Calculated properties

HSE06 run on Rh2In3, slab cut parallel to the (0001) plane, ca. 11 Å thick, outermost indium exchanged for gallium finished: calculated band-gap energy = 0.0 eV